Calculated properties

Task: estimate the r2SCAN result for ordered Hf3Sn0.5Ge0.5N [C2/m] (superlattice, 2/2 stacking).
Answer: mean bond length at the Ge site for 8-fold coordination 2.779 angstrom and mean bond length at the Sn site for 8-fold coordination 2.911 angstrom